compound, case, method, remark, vertical distance between the topmost and bottommost atoms [Å], 2D electric polarization in the plane of the sheet [pC/m], metal-ion effective charge averaged over its polar off-centering [e]
monolayer NbOCl2 (NbOI2 type), relaxed from a polar initial structure, r2SCAN+rVV10, not checked against measurements, 3.90, 144, 9.8